Simulation summary

crystal, case, theory, remark, "mean ICOHP in the starting surface of the germanium–germanium back bonds that remain intact, surface Ge subsequently bonded to 1 added Br [eV]", "ICOHP_avg,after of retained Ge–Ge back bonds for surface Ge coordinated by 1 added Br [eV]"
Ge(110) with one H on every top Ge atom after H→Br exchange of 0.7 per nm², "periodic surface cell, 1.36 nm² in area", r2SCAN+rVV10, from a provisional projection, -5.32, -5.32